Simulation summary

compound	space group	system	method	net magnetic moment [μB per atom]
CoCu2(0001) slab	P-3m1	19.0 Å film	revPBE	0.6